formula; case; theory; remark; solute trapping energy relative to an interstitial site in bulk Cu, negative if trapped [eV]
oxygen solute at the Σ11[1-10](113) symmetrical tilt grain boundary in face-centered cubic copper; X_Cu substitutional at the GB, distance to GB plane 1.0 Å, one X atom per 0.85 nm²; r²SCAN; this method missed its lab check; -0.09